First-principles data

formula; space group; theory; result
Ir2TiY; No. 225; r2SCAN; "imaginary part of the interband dielectric function at 3 eV 15; imaginary part of the interband dielectric function at 5 eV 9.4"
Ga3Y7N2; No. 65; r2SCAN; "imaginary part of the interband dielectric function at 3 eV 11; imaginary part of the interband dielectric function at 5 eV 7.5"
Al4InCu15; No. 123; r2SCAN; "imaginary part of the interband dielectric function at 0.5 eV 40; imaginary part of the interband dielectric function at 0.75 eV 9.1; imaginary part of the interband dielectric function at 1 eV 3.7; imaginary part of the interband dielectric function at 1.25 eV 2.1; imaginary part of the interband dielectric function at 1.5 eV 1.4; imaginary part of the interband dielectric function at 2 eV 2.1"
IrVZr; No. 38; r2SCAN; "imaginary part of the interband dielectric function at 0.5 eV 89; imaginary part of the interband dielectric function at 0.75 eV 68; imaginary part of the interband dielectric function at 1 eV 58; imaginary part of the interband dielectric function at 1.25 eV 48; imaginary part of the interband dielectric function at 1.5 eV 38; imaginary part of the interband dielectric function at 2 eV 29"
Ca2Au3Ga2; C2/m; r2SCAN; "imaginary part of the interband dielectric function at 3 eV 7.3; imaginary part of the interband dielectric function at 5 eV 5.6"
Ga4Cu4Hf3; No. 71; r2SCAN; "imaginary part of the interband dielectric function at 0.5 eV 46; imaginary part of the interband dielectric function at 0.75 eV 41; imaginary part of the interband dielectric function at 1 eV 32; imaginary part of the interband dielectric function at 1.25 eV 32; imaginary part of the interband dielectric function at 1.5 eV 24; imaginary part of the interband dielectric function at 2 eV 19"
Sn3Pd2Y3; No. 63; r2SCAN; "imaginary part of the interband dielectric function at 0.5 eV 39; imaginary part of the interband dielectric function at 0.75 eV 40; imaginary part of the interband dielectric function at 1 eV 29; imaginary part of the interband dielectric function at 1.25 eV 24; imaginary part of the interband dielectric function at 1.5 eV 20; imaginary part of the interband dielectric function at 2 eV 15"
Y2Ag3Au2; Cmmm; r2SCAN; "imaginary part of the interband dielectric function at 0.5 eV 49; imaginary part of the interband dielectric function at 0.75 eV 34; imaginary part of the interband dielectric function at 1 eV 24; imaginary part of the interband dielectric function at 1.25 eV 23; imaginary part of the interband dielectric function at 1.5 eV 22; imaginary part of the interband dielectric function at 2 eV 17"
BiSn4SbTe2; No. 10; r²SCAN+rVV10; "imaginary part of the interband dielectric function at 0.5 eV 10; imaginary part of the interband dielectric function at 0.75 eV 6.8; imaginary part of the interband dielectric function at 1 eV 35; imaginary part of the interband dielectric function at 1.25 eV 89; imaginary part of the interband dielectric function at 1.5 eV 48; imaginary part of the interband dielectric function at 2 eV 33"
La3YAg2; Pmc21; r2SCAN; "imaginary part of the interband dielectric function at 3 eV 8.3; imaginary part of the interband dielectric function at 5 eV 3.9"
SnIn8Mg2; No. 12; r2SCAN; "imaginary part of the interband dielectric function at 0.5 eV 185; imaginary part of the interband dielectric function at 0.75 eV 114; imaginary part of the interband dielectric function at 1 eV 72; imaginary part of the interband dielectric function at 1.25 eV 52; imaginary part of the interband dielectric function at 1.5 eV 36; imaginary part of the interband dielectric function at 2 eV 18"
WPt5Zn4; P4/mmm; r2SCAN; "imaginary part of the interband dielectric function at 0.5 eV 69; imaginary part of the interband dielectric function at 0.75 eV 53; imaginary part of the interband dielectric function at 1 eV 45; imaginary part of the interband dielectric function at 1.25 eV 34; imaginary part of the interband dielectric function at 1.5 eV 23; imaginary part of the interband dielectric function at 2 eV 20"
Cd2Pd3Na3; No. 189; r2SCAN; "imaginary part of the interband dielectric function at 0.5 eV 38; imaginary part of the interband dielectric function at 0.75 eV 40; imaginary part of the interband dielectric function at 1 eV 31; imaginary part of the interband dielectric function at 1.25 eV 13; imaginary part of the interband dielectric function at 1.5 eV 13; imaginary part of the interband dielectric function at 2 eV 11"
AlPd12La4; No. 229; r2SCAN; "imaginary part of the interband dielectric function at 0.5 eV 37; imaginary part of the interband dielectric function at 0.75 eV 26; imaginary part of the interband dielectric function at 1 eV 29; imaginary part of the interband dielectric function at 1.25 eV 23; imaginary part of the interband dielectric function at 1.5 eV 18; imaginary part of the interband dielectric function at 2 eV 16"
K2N3; No. 43; r²SCAN+rVV10; "imaginary part of the interband dielectric function at 3 eV 0.16; imaginary part of the interband dielectric function at 5 eV 0.36"
Au5Y4La; No. 123; r2SCAN; "imaginary part of the interband dielectric function at 0.5 eV 80; imaginary part of the interband dielectric function at 0.75 eV 47; imaginary part of the interband dielectric function at 1 eV 30; imaginary part of the interband dielectric function at 1.25 eV 15; imaginary part of the interband dielectric function at 1.5 eV 8.4; imaginary part of the interband dielectric function at 2 eV 8.5"